Relaxed structures from a DFT study of As on O's site at the threading edge (a-type) dislocation in ZnO (P63mc)

They can include metastable forms and reference structures, such as a clean host or a free molecule. Learned potentials proposed many of the starting structures, and made any amorphous part.

The defect in the dipole's cell (AsO339Zn340, charge -1), relaxed in r2SCAN:
680
Lattice="27.3351 0 0 1.646 28.0585 -0.0001 0 0 10.4225" pbc="T T T"
Zn 2.552 0.539 0.002
Zn 12.772 0.525 0
Zn 5.978 0.686 0.004
Zn 9.364 0.683 0.004
Zn 7.674 3.461 0.001
Zn 6.245 9.191 0.012
Zn 9.157 9.226 0.009
Zn 7.683 12.101 0.009
Zn 6.119 14.896 0.005
Zn 9.246 14.909 0.007
Zn 4.549 17.688 0.001
Zn 10.812 17.711 0.006
Zn 7.679 17.753 0.008
Zn 24.182 19.988 0.018
Zn 2.904 20.46 -0.001
Zn 6.073 20.545 0.005
Zn 12.444 20.492 0.002
Zn 9.267 20.555 0.007
Zn 7.645 23.308 0.004
Zn 10.95 23.288 0.002
Zn 26.433 25.681 -0.001
Zn 2.535 25.86 0.001
Zn 5.941 25.996 0.003
Zn 9.311 26.033 0.005
Zn 12.674 25.97 0.001
Zn 20.868 22.844 0.077
Zn 24.998 22.912 0.1
O 22.856 16.842 1.848
O 9.162 9.265 1.948
O 22.887 11.266 1.948
O 21.332 14.089 1.923
O 24.405 14.157 1.928
O 18.313 14.304 1.935
O 27.389 14.467 1.942
O 19.871 17.084 1.887
O 25.803 17.274 1.911
O 16.899 17.386 1.944
O 1.479 17.522 1.949
O 21.441 19.873 1.854
O 18.56 20.217 1.905
O 27.152 20.296 1.917
O 19.611 0.159 1.986
O 22.982 0.175 1.986
O 16.206 0.296 1.989
O 26.441 0.338 1.987
O 2.554 0.518 1.991
O 12.775 0.504 1.991
O 5.98 0.679 1.998
O 9.363 0.676 1.998
O 17.942 2.926 1.983
O 21.3 2.881 1.983
O 24.675 2.922 1.984
O 0.777 3.072 1.987
O 14.543 3.075 1.988
O 4.231 3.279 1.995
O 11.109 3.297 1.996
O 7.675 3.48 2.011
O 19.65 5.637 1.977
O 22.972 5.625 1.977
O 16.321 5.727 1.979
O 26.32 5.695 1.979
O 2.387 5.864 1.982
O 12.947 5.902 1.982
O 5.844 6.166 1.998
O 9.494 6.203 1.999
O 21.325 8.428 1.965
O 18.152 8.502 1.966
O 24.51 8.46 1.965
O 27.66 8.601 1.966
O 15.031 8.668 1.968
O 3.379 8.844 1.963
O 11.998 8.887 1.963
O 6.225 9.235 1.952
O 19.784 11.301 1.951
O 25.972 11.389 1.952
O 16.732 11.489 1.957
O 1.647 11.651 1.956
O 13.725 11.713 1.962
O 4.599 11.961 1.954
O 10.778 11.997 1.956
O 7.683 12.116 1.962
O 15.318 14.55 1.954
O 3.045 14.731 1.953
O 12.327 14.778 1.961
O 6.117 14.901 1.965
O 9.249 14.915 1.967
O 13.887 17.582 1.96
O 4.55 17.688 1.964
O 10.811 17.715 1.969
O 7.68 17.753 1.971
O 24.11 20.077 1.983
O 15.537 20.379 1.953
O 2.915 20.452 1.962
O 6.078 20.539 1.971
O 12.43 20.494 1.967
O 9.264 20.552 1.973
O 25.042 22.921 2.03
O 17.57 23.016 1.96
O 28.365 23.1 1.965
O 4.346 23.239 1.974
O 14.247 23.186 1.973
O 7.651 23.299 1.98
O 10.948 23.28 1.98
O 22.937 25.453 1.976
O 19.5 25.573 1.986
O 26.439 25.672 1.987
O 2.54 25.838 1.986
O 16.067 25.787 1.985
O 5.946 25.982 1.988
O 9.312 26.022 1.99
O 12.673 25.957 1.987
O 20.955 22.757 2.075
Zn 22.851 18.652 2.453
Zn 19.906 18.931 2.509
Zn 22.549 21.455 2.481
Zn 26.703 22.118 2.533
Zn 19.612 2.036 2.601
Zn 22.993 2.05 2.601
Zn 16.212 2.174 2.605
Zn 26.425 2.21 2.606
Zn 2.545 2.396 2.609
Zn 12.78 2.385 2.609
Zn 5.993 2.568 2.613
Zn 9.354 2.566 2.612
Zn 21.308 4.749 2.604
Zn 17.968 4.797 2.604
Zn 24.658 4.794 2.604
Zn 0.718 4.941 2.606
Zn 14.599 4.946 2.605
Zn 4.166 5.148 2.612
Zn 11.169 5.168 2.612
Zn 7.674 5.382 2.616
Zn 19.719 7.5 2.605
Zn 22.926 7.489 2.605
Zn 16.542 7.582 2.607
Zn 26.125 7.553 2.606
Zn 1.934 7.687 2.607
Zn 13.436 7.721 2.607
Zn 4.958 7.881 2.609
Zn 10.427 7.908 2.608
Zn 21.326 10.286 2.598
Zn 24.467 10.317 2.599
Zn 18.201 10.357 2.601
Zn 15.151 10.524 2.603
Zn 27.564 10.455 2.601
Zn 3.238 10.695 2.598
Zn 12.144 10.736 2.6
Zn 6.182 11.065 2.618
Zn 9.2 11.09 2.618
Zn 22.89 13.119 2.579
Zn 19.759 13.151 2.583
Zn 25.996 13.24 2.585
Zn 16.735 13.346 2.589
Zn 1.643 13.511 2.589
Zn 13.74 13.57 2.597
Zn 4.632 13.803 2.607
Zn 10.746 13.836 2.611
Zn 7.686 13.951 2.619
Zn 21.298 15.93 2.552
Zn 24.455 16.003 2.557
Zn 18.296 16.156 2.568
Zn 27.39 16.33 2.575
Zn 15.326 16.408 2.591
Zn 3.063 16.582 2.598
Zn 12.309 16.627 2.606
Zn 6.131 16.749 2.613
Zn 9.234 16.762 2.615
Zn 25.712 19.142 2.551
Zn 17.005 19.246 2.581
Zn 1.397 19.381 2.588
Zn 13.955 19.437 2.597
Zn 4.513 19.543 2.604
Zn 7.672 19.608 2.61
Zn 10.833 19.569 2.608
Zn 19.187 21.979 2.56
Zn 15.877 22.218 2.577
Zn 2.706 22.308 2.584
Zn 6.007 22.401 2.601
Zn 9.295 22.414 2.604
Zn 12.58 22.351 2.596
Zn 21.205 24.649 2.578
Zn 24.724 24.729 2.561
Zn 17.74 24.872 2.591
Zn 28.182 24.954 2.589
Zn 4.27 25.106 2.6
Zn 10.979 25.148 2.606
Zn 14.334 25.051 2.598
Zn 7.636 25.167 2.607
Zn 22.947 27.337 2.592
Zn 19.528 27.45 2.602
Zn 26.392 27.533 2.596
Zn 2.512 27.711 2.603
Zn 16.092 27.663 2.604
Zn 12.679 27.836 2.608
Zn 5.946 27.86 2.608
Zn 9.317 27.898 2.612
Zn 7.703 8.387 2.792
O 22.853 18.633 4.394
O 19.751 13.137 4.543
O 22.894 13.105 4.54
O 26.009 13.227 4.546
O 21.295 15.909 4.504
O 24.468 15.983 4.511
O 18.281 16.135 4.531
O 27.403 16.316 4.543
O 19.881 18.903 4.465
O 25.726 19.128 4.512
O 22.537 21.481 4.501
O 26.775 22.108 4.54
O 19.611 2.057 4.591
O 22.995 2.078 4.59
O 16.211 2.19 4.593
O 26.427 2.239 4.592
O 2.547 2.42 4.598
O 12.778 2.401 4.598
O 5.989 2.571 4.606
O 9.357 2.566 4.606
O 17.968 4.811 4.585
O 21.307 4.764 4.584
O 24.659 4.813 4.585
O 0.718 4.961 4.588
O 14.6 4.959 4.588
O 4.17 5.166 4.598
O 11.163 5.183 4.599
O 7.67 5.34 4.617
O 19.719 7.503 4.572
O 22.926 7.494 4.572
O 16.545 7.582 4.572
O 26.125 7.558 4.571
O 1.934 7.691 4.568
O 13.441 7.718 4.569
O 4.953 7.882 4.564
O 10.444 7.905 4.563
O 7.713 8.067 4.625
O 18.195 10.349 4.564
O 21.325 10.281 4.561
O 24.472 10.311 4.561
O 27.573 10.447 4.564
O 15.143 10.512 4.568
O 3.249 10.691 4.564
O 12.136 10.732 4.566
O 6.207 11.009 4.565
O 9.18 11.039 4.564
O 16.719 13.329 4.555
O 1.66 13.498 4.557
O 13.724 13.556 4.566
O 4.652 13.777 4.565
O 10.728 13.813 4.569
O 7.687 13.924 4.571
O 15.311 16.391 4.56
O 3.079 16.564 4.562
O 12.295 16.612 4.571
O 6.137 16.734 4.574
O 9.229 16.748 4.576
O 16.996 19.227 4.551
O 1.405 19.366 4.56
O 13.949 19.426 4.569
O 4.517 19.534 4.574
O 7.672 19.602 4.58
O 10.83 19.562 4.578
O 19.185 21.977 4.557
O 15.872 22.218 4.573
O 2.723 22.308 4.575
O 6.011 22.404 4.584
O 9.295 22.417 4.586
O 12.577 22.353 4.582
O 21.209 24.661 4.581
O 24.733 24.799 4.572
O 17.742 24.886 4.587
O 28.189 24.979 4.589
O 4.273 25.122 4.59
O 14.334 25.064 4.589
O 7.637 25.179 4.593
O 10.979 25.159 4.592
O 22.948 27.364 4.595
O 19.528 27.464 4.596
O 26.395 27.573 4.59
O 2.515 27.739 4.594
O 16.091 27.681 4.594
O 12.68 27.848 4.598
O 5.945 27.876 4.598
O 9.317 27.91 4.6
Zn 21.454 19.844 5.044
Zn 24.072 20.04 5.03
Zn 22.857 16.884 5.149
Zn 21.02 22.735 5.064
Zn 19.618 0.166 5.206
Zn 22.976 0.188 5.207
Zn 16.216 0.302 5.207
Zn 26.435 0.358 5.213
Zn 2.55 0.537 5.213
Zn 12.781 0.516 5.211
Zn 5.978 0.685 5.216
Zn 9.367 0.68 5.215
Zn 17.944 2.935 5.207
Zn 21.299 2.889 5.208
Zn 24.672 2.936 5.206
Zn 0.775 3.091 5.208
Zn 14.546 3.086 5.206
Zn 4.232 3.298 5.209
Zn 11.107 3.314 5.207
Zn 7.675 3.459 5.212
Zn 19.649 5.641 5.203
Zn 22.972 5.63 5.203
Zn 16.317 5.728 5.197
Zn 26.323 5.701 5.197
Zn 2.401 5.872 5.186
Zn 12.93 5.904 5.183
Zn 5.884 6.197 5.167
Zn 9.444 6.245 5.162
Zn 21.326 8.427 5.204
Zn 18.155 8.496 5.205
Zn 24.509 8.457 5.204
Zn 27.657 8.594 5.204
Zn 15.038 8.656 5.205
Zn 3.369 8.841 5.205
Zn 12.015 8.881 5.206
Zn 6.245 9.191 5.223
Zn 9.157 9.224 5.22
Zn 19.783 11.299 5.2
Zn 22.889 11.266 5.199
Zn 25.975 11.386 5.2
Zn 16.731 11.481 5.201
Zn 1.647 11.648 5.199
Zn 13.727 11.704 5.205
Zn 4.61 11.942 5.207
Zn 10.769 11.978 5.209
Zn 7.683 12.101 5.221
Zn 21.334 14.091 5.18
Zn 24.41 14.16 5.181
Zn 18.309 14.298 5.186
Zn 15.314 14.539 5.197
Zn 27.392 14.468 5.184
Zn 3.052 14.721 5.203
Zn 12.319 14.766 5.209
Zn 6.118 14.895 5.217
Zn 9.244 14.908 5.218
Zn 19.879 17.089 5.16
Zn 25.792 17.284 5.166
Zn 16.905 17.375 5.183
Zn 1.475 17.516 5.194
Zn 13.887 17.574 5.208
Zn 4.546 17.685 5.214
Zn 10.808 17.711 5.218
Zn 7.676 17.752 5.22
Zn 18.595 20.189 5.192
Zn 27.126 20.285 5.217
Zn 15.552 20.374 5.203
Zn 2.9 20.452 5.209
Zn 6.07 20.543 5.217
Zn 12.436 20.495 5.215
Zn 9.263 20.556 5.219
Zn 17.604 23.009 5.197
Zn 25.242 23.059 5.227
Zn 28.367 23.109 5.211
Zn 14.264 23.19 5.206
Zn 4.338 23.25 5.213
Zn 7.648 23.309 5.216
Zn 10.954 23.288 5.214
Zn 22.942 25.453 5.22
Zn 19.53 25.562 5.208
Zn 26.429 25.707 5.219
Zn 16.084 25.794 5.205
Zn 2.529 25.856 5.209
Zn 5.94 25.995 5.214
Zn 9.313 26.032 5.216
Zn 12.681 25.966 5.212
O 21.452 19.888 6.978
O 24.117 20.088 6.954
O 20.967 22.76 7.04
O 21.337 14.105 7.132
O 24.4 14.173 7.135
O 22.857 16.91 7.087
O 19.874 17.11 7.116
O 25.8 17.299 7.132
O 18.582 20.221 7.149
O 25.031 22.914 7.083
O 19.618 0.153 7.197
O 22.978 0.166 7.198
O 16.211 0.29 7.197
O 26.432 0.327 7.199
O 2.551 0.515 7.202
O 12.777 0.502 7.202
O 5.979 0.678 7.209
O 9.364 0.675 7.209
O 17.945 2.924 7.196
O 21.301 2.878 7.194
O 24.673 2.919 7.196
O 0.773 3.068 7.199
O 14.546 3.072 7.198
O 4.229 3.278 7.206
O 11.11 3.296 7.207
O 7.674 3.48 7.222
O 19.651 5.637 7.189
O 22.972 5.625 7.188
O 16.323 5.727 7.191
O 26.319 5.694 7.19
O 2.385 5.864 7.193
O 12.948 5.902 7.194
O 5.843 6.166 7.209
O 9.495 6.203 7.211
O 21.326 8.431 7.176
O 18.153 8.504 7.178
O 24.509 8.462 7.176
O 27.659 8.603 7.177
O 15.032 8.668 7.18
O 3.378 8.844 7.174
O 11.998 8.886 7.174
O 6.225 9.236 7.163
O 9.162 9.265 7.16
O 19.786 11.308 7.163
O 22.887 11.274 7.161
O 25.969 11.396 7.164
O 16.734 11.492 7.17
O 1.645 11.654 7.167
O 13.726 11.713 7.173
O 4.598 11.962 7.165
O 10.778 11.997 7.167
O 7.683 12.116 7.173
O 18.317 14.311 7.15
O 27.385 14.475 7.153
O 15.32 14.55 7.166
O 3.043 14.733 7.166
O 12.328 14.778 7.172
O 6.116 14.902 7.176
O 9.249 14.916 7.178
O 16.902 17.388 7.151
O 1.478 17.525 7.157
O 13.889 17.582 7.172
O 4.548 17.689 7.176
O 10.811 17.715 7.18
O 7.679 17.753 7.182
O 27.135 20.311 7.17
O 15.546 20.376 7.165
O 2.905 20.453 7.171
O 6.074 20.539 7.183
O 12.433 20.493 7.18
O 9.263 20.552 7.185
O 17.588 23.009 7.177
O 28.337 23.091 7.182
O 4.335 23.235 7.189
O 14.254 23.182 7.184
O 7.647 23.297 7.192
O 10.949 23.279 7.191
O 22.937 25.427 7.215
O 19.513 25.556 7.196
O 26.418 25.648 7.196
O 2.534 25.834 7.192
O 16.07 25.784 7.191
O 5.943 25.98 7.199
O 9.312 26.021 7.201
O 12.675 25.955 7.198
Zn 22.611 21.502 7.406
Zn 22.876 18.743 7.705
Zn 19.957 18.961 7.748
Zn 19.258 22.008 7.73
Zn 19.615 2.029 7.815
Zn 22.992 2.042 7.816
Zn 16.215 2.168 7.814
Zn 26.421 2.201 7.817
Zn 2.543 2.394 7.82
Zn 12.781 2.383 7.818
Zn 5.992 2.567 7.823
Zn 9.355 2.565 7.823
Zn 21.308 4.746 7.815
Zn 17.969 4.795 7.816
Zn 24.658 4.791 7.816
Zn 0.716 4.938 7.817
Zn 14.601 4.944 7.816
Zn 4.165 5.147 7.823
Zn 11.17 5.167 7.823
Zn 7.673 5.381 7.827
Zn 19.72 7.501 7.817
Zn 22.926 7.489 7.816
Zn 16.544 7.582 7.818
Zn 26.124 7.553 7.817
Zn 1.933 7.687 7.818
Zn 13.437 7.72 7.818
Zn 4.957 7.881 7.82
Zn 10.427 7.908 7.82
Zn 21.327 10.289 7.809
Zn 24.466 10.32 7.809
Zn 18.204 10.36 7.812
Zn 15.152 10.525 7.815
Zn 27.561 10.459 7.811
Zn 3.236 10.696 7.809
Zn 12.145 10.736 7.811
Zn 6.181 11.065 7.83
Zn 9.2 11.091 7.828
Zn 22.89 13.127 7.79
Zn 19.767 13.16 7.794
Zn 16.739 13.349 7.802
Zn 25.988 13.251 7.794
Zn 1.638 13.515 7.8
Zn 13.742 13.57 7.808
Zn 4.63 13.804 7.819
Zn 10.746 13.837 7.822
Zn 7.685 13.951 7.83
Zn 21.311 15.95 7.755
Zn 24.449 16.022 7.759
Zn 18.302 16.165 7.783
Zn 27.383 16.342 7.784
Zn 15.33 16.41 7.802
Zn 3.059 16.585 7.811
Zn 12.31 16.627 7.817
Zn 6.129 16.75 7.824
Zn 9.234 16.763 7.826
Zn 17.017 19.245 7.793
Zn 25.645 19.186 7.75
Zn 1.387 19.38 7.801
Zn 13.961 19.438 7.809
Zn 4.506 19.546 7.814
Zn 7.67 19.609 7.821
Zn 10.834 19.57 7.819
Zn 26.654 22.133 7.793
Zn 15.891 22.217 7.784
Zn 2.689 22.307 7.8
Zn 6.001 22.401 7.812
Zn 9.294 22.414 7.815
Zn 12.584 22.351 7.806
Zn 21.201 24.565 7.801
Zn 24.711 24.662 7.834
Zn 17.745 24.871 7.795
Zn 14.337 25.049 7.807
Zn 28.175 24.952 7.8
Zn 4.265 25.104 7.811
Zn 10.98 25.147 7.816
Zn 7.634 25.166 7.818
Zn 22.946 27.319 7.814
Zn 19.535 27.434 7.805
Zn 26.383 27.511 7.817
Zn 2.508 27.706 7.815
Zn 16.095 27.659 7.811
Zn 12.68 27.834 7.817
Zn 5.944 27.858 7.818
Zn 9.317 27.897 7.823
Zn 7.702 8.388 8.004
O 22.91 18.635 9.645
O 21.29 15.904 9.705
O 24.484 15.96 9.712
O 18.302 16.158 9.745
O 19.984 18.966 9.706
O 25.754 19.097 9.723
As 22.937 21.944 9.699
O 19.612 2.059 9.803
O 22.996 2.07 9.803
O 16.204 2.209 9.801
O 26.428 2.238 9.802
O 2.548 2.421 9.808
O 12.774 2.409 9.808
O 5.988 2.571 9.816
O 9.356 2.568 9.816
O 17.968 4.813 9.796
O 21.308 4.763 9.795
O 24.658 4.81 9.796
O 0.718 4.961 9.798
O 14.597 4.967 9.798
O 4.17 5.166 9.809
O 11.161 5.186 9.81
O 7.669 5.341 9.827
O 19.719 7.504 9.783
O 22.925 7.493 9.783
O 16.546 7.584 9.783
O 26.125 7.556 9.782
O 1.935 7.69 9.779
O 13.441 7.723 9.78
O 4.954 7.882 9.775
O 10.445 7.907 9.774
O 7.714 8.068 9.837
O 21.324 10.28 9.772
O 24.471 10.309 9.772
O 18.196 10.351 9.775
O 27.575 10.443 9.774
O 15.146 10.516 9.78
O 3.252 10.689 9.774
O 12.138 10.735 9.777
O 6.208 11.009 9.776
O 9.181 11.04 9.775
O 19.752 13.139 9.754
O 22.892 13.103 9.751
O 26.014 13.218 9.755
O 16.727 13.338 9.768
O 1.666 13.492 9.767
O 13.729 13.559 9.777
O 4.654 13.778 9.777
O 10.731 13.815 9.78
O 7.689 13.925 9.782
O 27.425 16.3 9.751
O 15.324 16.397 9.772
O 3.083 16.566 9.775
O 12.301 16.612 9.782
O 6.14 16.735 9.785
O 9.232 16.749 9.787
O 17.03 19.235 9.763
O 1.418 19.367 9.77
O 13.961 19.426 9.782
O 4.52 19.537 9.785
O 7.675 19.603 9.791
O 10.835 19.562 9.79
O 19.161 22.046 9.76
O 15.854 22.218 9.78
O 26.732 22.154 9.788
O 2.713 22.313 9.788
O 6.008 22.405 9.795
O 9.292 22.416 9.797
O 12.571 22.351 9.792
O 21.117 24.73 9.807
O 24.769 24.803 9.818
O 17.707 24.911 9.792
O 28.205 24.993 9.794
O 4.276 25.125 9.8
O 14.323 25.066 9.798
O 7.637 25.179 9.803
O 10.975 25.159 9.803
O 22.944 27.358 9.81
O 19.507 27.514 9.798
O 26.401 27.571 9.804
O 2.519 27.743 9.804
O 16.08 27.694 9.803
O 5.947 27.877 9.808
O 9.316 27.911 9.811
O 12.675 27.851 9.808
Zn 22.866 16.86 10.327
Zn 21.563 19.933 10.325
Zn 19.618 0.163 10.414
Zn 22.978 0.172 10.414
Zn 16.197 0.327 10.42
Zn 26.436 0.355 10.421
Zn 17.945 2.936 10.415
Zn 21.302 2.887 10.418
Zn 24.672 2.931 10.416
Zn 0.775 3.091 10.418
Zn 14.539 3.096 10.417
Zn 4.232 3.299 10.42
Zn 11.104 3.318 10.418
Zn 19.65 5.64 10.414
Zn 22.972 5.628 10.413
Zn 16.317 5.73 10.407
Zn 26.322 5.698 10.408
Zn 2.401 5.871 10.397
Zn 12.928 5.91 10.394
Zn 5.884 6.197 10.378
Zn 9.442 6.248 10.373
Zn 21.326 8.427 10.415
Zn 18.155 8.498 10.415
Zn 24.508 8.456 10.414
Zn 27.657 8.591 10.415
Zn 15.039 8.66 10.415
Zn 3.37 8.84 10.416
Zn 12.015 8.884 10.417
Zn 19.783 11.301 10.411
Zn 22.888 11.264 10.41
Zn 25.977 11.38 10.411
Zn 16.734 11.488 10.411
Zn 1.649 11.643 10.41
Zn 13.729 11.707 10.416
Zn 4.61 11.943 10.418
Zn 10.77 11.979 10.421
Zn 21.333 14.092 10.394
Zn 24.414 14.147 10.397
Zn 18.319 14.316 10.393
Zn 15.318 14.544 10.408
Zn 27.397 14.456 10.395
Zn 3.053 14.722 10.412
Zn 12.321 14.767 10.42
Zn 19.905 17.128 10.352
Zn 25.81 17.253 10.364
Zn 16.916 17.384 10.399
Zn 1.478 17.519 10.407
Zn 13.893 17.573 10.418
Zn 18.633 20.223 10.368
Zn 27.139 20.317 10.379
Zn 15.571 20.37 10.413
Zn 17.562 23.034 10.398
Zn 28.338 23.12 10.412
Zn 14.253 23.192 10.417
Zn 4.331 23.251 10.42
Zn 22.934 25.414 10.387
Zn 19.469 25.628 10.412
Zn 16.059 25.811 10.421
